Calculations on Ni2MoGe3 (Pmc21) with HSE03 yield a N(E) within ~0.4 eV of EF of 0.226 states/eV per atom. Calculations on a neutral vacant palladium site (Va_Pd) (next to 2 Cu, 6 In and 6 Pd) in Pd6CuIn5 (C2/m) (24-atom cell, from the pure elements) with HSE06 hybrid DFT (remark: doubtful: it includes the strain energy of another functional's geometry) yield an E_form of 1.17 eV. Calculations on IrPdCuGa (F-43m) with HISS yield a calculated band-gap energy of 0.00 eV. With HSE06+D3, we obtain for a sheet of InAt3 (C2/m) (1 layer) a calculated direct gap Eg,dir of 2.364 eV and a direction-averaged hole mass mh (harmonic mean) of 0.477 m_0. Calculations on In2Al2GaAs4Sb (Imm2) with DFT (PBEsol) yield a cell volume per atom of 26.1 Å³ per atom. Calculations on the (100) surface of Ba2HgSbBi (Cmc21) (7.4 Å film) with SG4 yield a calculated direct gap Eg,dir of 0.663 eV. Calculations on tin replacing arsenic (Sn_As) (site 4 of 4) in In2GaPAs2 (Pm) (1 in 8) with HSE06 hybrid DFT (remark: doubtful) yield a total spin magnetic moment of the cell of 0.000 μ_B and a maximum local spin moment of 0.000 μ_B. With DFT (PBEsol), we obtain for phosphorus replacing lead (P_Pb) in altaite (lead telluride) (1 in 16) a calculated widest DOS gap near the Fermi level EF of 0.649 eV and a calculated occupied-unoccupied gap of 0.000 eV. In the lab, undoped PbTe (cubic, Fm-3m) shows a band gap of 0.31 eV (298 K). With HSE06 hybrid DFT, we obtain for the (10-10) face of NbCu2 (P6/mmm) (11.0 Å film) a work function Φ of 5.08 eV. With PET-OMat-S (machine-learned potential), we obtain for the (0 1 0) face of Rh4NiZn (C2/m) (11.8 Å film) a specific surface energy of 2.33 J m⁻². Calculations on the (010) surface of Sr3In4Al2 (C2/m) (7.3 Å film) with vdW-DF yield a N(E) within ~0.2 eV of EF of 0.711 states/eV per atom. Calculations on La2Rh3Hg (R-3m) with HSE06 hybrid DFT yield a calculated band-gap energy of 0.00 eV.